Computed values

Calculations on a (100)-oriented ordered Ba0.5Sr0.5Au2 surface (Immm) (9.5 Å film) with PBEsol (remark: doubtful) yield a DOS near EF (about ±0.2 eV) of 0.319 states/eV per atom.